Calculated properties

Task: estimate the PBE result for KBiO2 (space group R-3m).
Answer: wavenumber of the lowest-lying optical phonon at the Brillouin zone centre (negative if imaginary) -67.68 1/cm

Q: What does MACE-MPA-0 (machine-learned potential) give for CaCdSn6S8 (space group P-42m)?
A: The wavenumber of the lowest-lying optical phonon at the Brillouin zone centre (negative if imaginary) is -62.74 1/cm.

Q: What does PBEsol give for ZrSiC2 (space group R3m) (+1.2% isotropic strain within the (0001) plane)?
A: The wavenumber of the lowest-lying optical phonon at the Brillouin zone centre (negative if imaginary) is 134.3 1/cm.

Task: estimate the r2SCAN result for GaAl2P3 (space group P3m1).
Answer: wavenumber of the lowest-lying optical phonon at the Brillouin zone centre (negative if imaginary) 87.64 1/cm and mean electronic dielectric constant ε_∞ 7.976

Task: estimate the r2SCAN result for Ga2BAs3 (space group P3m1).
Answer: wavenumber of the lowest-lying optical phonon at the Brillouin zone centre (negative if imaginary) 60.15 1/cm

Task: estimate the MACE-MPA-0 (machine-learned potential) result for CoNiSi2Sb2 (space group R3m).
Answer: wavenumber of the lowest-lying optical phonon at the Brillouin zone centre (negative if imaginary) 61.38 1/cm

Task: estimate the PET-OMat-S (machine-learned potential) result for Be2Ir4GaAl (space group R-3m).
Answer: wavenumber of the lowest-lying optical phonon at the Brillouin zone centre (negative if imaginary) 94.99 1/cm

Task: estimate the PBE+D3 result for TlNa2AgO2 (space group I4mm).
Answer: wavenumber of the lowest-lying optical phonon at the Brillouin zone centre (negative if imaginary) 42.20 1/cm

Task: estimate the PET-OMat-S+D3(BJ) (machine-learned potential) result for tetragonal BiOCl.
Answer: wavenumber of the lowest-lying optical phonon at the Brillouin zone centre (negative if imaginary) 72.14 1/cm

Task: estimate the MACE-MPA-0 (machine-learned potential) result for HfZrPtP (space group P21/m).
Answer: wavenumber of the lowest-lying optical phonon at the Brillouin zone centre (negative if imaginary) 69.01 1/cm

Q: What does PBEsol give for cuprite Cu2O (+1.2% isotropic strain within the (111) plane)?
A: The wavenumber of the lowest-lying optical phonon at the Brillouin zone centre (negative if imaginary) is 59.90 1/cm.

Task: estimate the PET-MAD-S 1.6 (machine-learned potential) result for a sheet of ZrSnS4 (uniaxial strain of +1.6% in the sheet plane, transverse to the shortest primitive vector).
Answer: wavenumber of the lowest-lying optical phonon at the Brillouin zone centre (negative if imaginary) 55.99 1/cm

Task: estimate the PBE result for ordered In0.5Al0.5Sb (space group R3m) ([0001] axis strained by -3%, remaining dimensions unchanged).
Answer: wavenumber of the lowest-lying optical phonon at the Brillouin zone centre (negative if imaginary) 37.28 1/cm

Task: estimate the PET-MAD-S 1.6 (machine-learned potential) result for Sc4InGaN6 (space group C2/m).
Answer: wavenumber of the lowest-lying optical phonon at the Brillouin zone centre (negative if imaginary) 106.9 1/cm

Q: What does r2SCAN give for ordered Sn0.5Si0.5O2 (space group Cmmm) (sheared by +6.75% between the [001] and [010] axes)?
A: The wavenumber of the lowest-lying optical phonon at the Brillouin zone centre (negative if imaginary) is 148.1 1/cm, the mean electronic dielectric constant ε_∞ is 3.752 and the polarization-averaged long-wavelength refractive index is 1.937.

Task: estimate the MACE-MPA-0 (machine-learned potential) result for MgCo2O3 (space group P3m1).
Answer: wavenumber of the lowest-lying optical phonon at the Brillouin zone centre (negative if imaginary) 62.39 1/cm